Calculated properties

harmonic transition-state theory on r²SCAN+rVV10//rev-vdW-DF2 gives the reaction Ru(chd)(CO)3* → Ru(cyclo[CH2CHCHCHCHCH])(CO)3* + H* on Al-terminated RuAl(100) precovered with 16.1 H per nm² (1.61 nm² cell, chd: 1,3-cyclohexadiene) (remark: the same calculation in rev-vdW-DF2 missed its lab check on clean surfaces' barriers; any barrier to entering the layer is left out; may be too fast, as any rise to the separated fragments isn't counted) a log10 of the reaction probability per collision from the gas (300 °C, if the layer doesn't block it) of 0.0.

harmonic transition-state theory on RPBE//rev-vdW-DF2 predicts that H transfer from adsorbed (CH3)3CNH2 to the surface, leaving adsorbed CH3C(CH2)(CH3)NH2, on Ru(0001) already bearing 1.9 MeCp ligands per square nanometer (1.59 nm² cell) (remark: any barrier to entering the layer is left out; may be too fast, as any rise to the separated fragments isn't counted) has a log10 of the reaction probability per collision from the gas (300 °C, if the layer doesn't block it) of -14.4.

harmonic transition-state theory on r²SCAN+rVV10//rev-vdW-DF2 gives SiH2I2* → SiHI2* + H* over Si-terminated NiSi2(111) in the presence of 7.8 CO per nm² (1.15 nm² cell) (remark: the same calculation in rev-vdW-DF2 missed its lab check on clean surfaces' barriers; the layer has a lower arrangement that the search missed; the surface itself rearranges; counts from the reactant's rearranged layer; the top may be too high, as its layer is in a higher form than the reactant's; the layer is metastable) a log10 of the reaction probability per collision from the gas (300 °C, if the layer doesn't block it) of -9.0.

harmonic transition-state theory on rev-vdW-DF2 predicts that the reaction Si3H8* → SiH3SiH2* + SiH3* on Ru/Si-terminated CsCl-type RuSi(110) precovered with 2.1 tmm per nm² (0.97 nm² cell, tmm: trimethylenemethane) (remark: this method missed its lab check on clean surfaces' barriers; the barrier may be far too high, as the path may not begin at the reactant's lowest pose; the layer rearranges into a higher form than its reference, and a lower one may exist) has a log10 of the reaction probability per collision from the gas (300 °C, if the layer doesn't block it) of 0.0.

harmonic transition-state theory on RPBE//rev-vdW-DF2 predicts that the reaction MoH2Cp2* → MoHCp2* + H* on Mo(321) precovered with 10.8 O per nm² (1.67 nm² cell) (remark: no saddle, as the path falls straight to the products; may be too fast, as any rise to the separated fragments isn't counted) has a log10 of the reaction probability per collision from the gas (300 °C, if the layer doesn't block it) of -15.5.

harmonic transition-state theory on optB88-vdW//rev-vdW-DF2 gives the conversion of adsorbed N2H4 to 2 NH2 adsorbates on acac/Ir(111) at a surface ligand density of 3.1 nm⁻² (1.61 nm² cell, acac: acetylacetonate) (remark: the same calculation in rev-vdW-DF2 missed its lab check on clean surfaces' barriers; the layer has a lower arrangement that the search missed; the search may have missed a lower arrangement of the layer; any barrier to entering the layer is left out) a log10 of the reaction probability per collision from the gas (300 °C, if the layer doesn't block it) of 0.0.

harmonic transition-state theory on optB88-vdW//rev-vdW-DF2 gives the decomposition of SiH3Cl* to SiH2Cl* + H* over Ni/Si-terminated NiSi(111) in the presence of preadsorbed atomic chlorine (6.9 atoms/nm²) (1.16 nm² cell) (remark: the same calculation in rev-vdW-DF2 missed its lab check on clean surfaces' barriers; any barrier to entering the layer is left out) a log10 of the reaction probability per collision from the gas (300 °C, if the layer doesn't block it) of -6.5.

harmonic transition-state theory on rev-vdW-DF2 predicts that the reaction NiCp(NO)* → Ni(cyclo[CCHCHCHCH])(NO)* + H* on Al/Ni-terminated NiAl(110) precovered with 22.4 Ni per nm² (0.94 nm² cell) (remark: this method missed its lab check on clean surfaces' barriers; the surface itself rearranges; the layer rearranges into a higher form than its reference, and a lower one may exist; may be too fast, as any rise to the separated fragments isn't counted) has a log10 of the reaction probability per collision from the gas (300 °C) of 0.0.

harmonic transition-state theory on r²SCAN+rVV10//rev-vdW-DF2 gives the elementary step WO2Cl2* → WOCl2* + O* on the Si termination of tetragonal WSi2(112) at 18.5 nm⁻² W precoverage (1.24 nm² cell) (remark: the same calculation in rev-vdW-DF2 missed its lab check on clean surfaces' barriers; the barrier may be too high, as the path starts above the reactants' lowest state; the surface itself rearranges; the layer is metastable; only an estimate, as no saddle converged; may be too fast, as any rise to the separated fragments isn't counted; further bonds break past the saddle) a log10 of the reaction probability per collision from the gas (300 °C) of 0.0.

harmonic transition-state theory on RPBE//rev-vdW-DF2 predicts that the elementary step SiH3N(CH3)2* → SiH2N(CH3)2* + H* on the Cl-precovered (6.3 per nm²) Si-terminated PtSi(011) surface, axes b < a < c (1.58 nm² cell) (remark: may be too fast, as any rise to the separated fragments isn't counted) has a log10 of the reaction probability per collision from the gas (300 °C, if the layer doesn't block it) of -28.6.

harmonic transition-state theory on rev-vdW-DF2 predicts that the reaction Cu(P(CH3)3)(Cp)* → Cu(P(CH3)3)* + (Cp)* on Al-terminated θ-CuAl2(001) precovered with 16.4 H per nm² (1.83 nm² cell) (remark: this method missed its lab check on clean surfaces' barriers; the saddle has no imaginary mode on a rigid slab; the surface itself rearranges; may include a further rebuilding of the surface; any barrier to entering the layer is left out; may be too fast, as any rise to the separated fragments isn't counted) has a log10 of the reaction probability per collision from the gas (300 °C, if the layer doesn't block it) of -0.2.

harmonic transition-state theory on RPBE//rev-vdW-DF2 predicts that the reaction Rh(MeCp)(chd)* → Rh(MeCp)* + chd* on Rh(211) precovered with 7.9 O per nm² (1.78 nm² cell, chd: 1,3-cyclohexadiene) (remark: the barrier may be too high, as the path starts above the reactants' lowest state; the surface itself rearranges; the layer rearranges into a higher form than its reference, and a lower one may exist; may be too fast, as any rise to the separated fragments isn't counted) has a log10 of the reaction probability per collision from the gas (300 °C, if the layer doesn't block it) of -35.3.

harmonic transition-state theory on RPBE//rev-vdW-DF2 gives the reaction Ti(CH3)Cl3* → Ti(CH3)Cl2* + Cl* on Al-terminated γ-TiAl(110) precovered with 17.5 Al per nm² (1.37 nm² cell) (remark: DFT didn't follow the whole path; may be too fast, as any rise to the separated fragments isn't counted) a log10 of the reaction probability per collision from the gas (300 °C) of -7.0.

harmonic transition-state theory on rev-vdW-DF2 gives the reaction AlI3* → AlI2* + I* on Al/Rh-terminated RhAl(110) precovered with 4.9 I per nm² (1.01 nm² cell) (remark: this method missed its lab check on clean surfaces' barriers; the barrier may be too high, as the path starts above the reactants' lowest state; any barrier to entering the layer is left out; no saddle, and the path may rise further; may be too fast, as any rise to the separated fragments isn't counted) a log10 of the reaction probability per collision from the gas (300 °C, if the layer doesn't block it) of -3.2.

harmonic transition-state theory on optB88-vdW//rev-vdW-DF2 predicts that F elimination from adsorbed MoF6 to adsorbed MoF5 on Si-terminated Mo3Si(110) already carrying 14.8 F/nm² (1.35 nm² cell) (remark: the same calculation in rev-vdW-DF2 missed its lab check on clean surfaces' barriers; the layer has a lower arrangement that the search missed; the saddle has no imaginary mode on a rigid slab; the surface itself rearranges; the layer rearranges into a higher form than its reference, and a lower one may exist; may include a further rebuilding of the surface; any barrier to entering the layer is left out) has a log10 of the reaction probability per collision from the gas (300 °C, if the layer doesn't block it) of -0.9.

harmonic transition-state theory on optB88-vdW//rev-vdW-DF2 predicts that the reaction Al(N(CH3)2)3* → Al(N(CH3)2)2* + N(CH3)2* on Al/Sc-terminated Al3Sc(111) precovered with 2.0 acac per nm² (2.03 nm² cell, acac: acetylacetonate) (remark: the same calculation in rev-vdW-DF2 missed its lab check on clean surfaces' barriers; may be too fast, as any rise to the separated fragments isn't counted) has a log10 of the reaction probability per collision from the gas (300 °C, if the layer doesn't block it) of 0.0.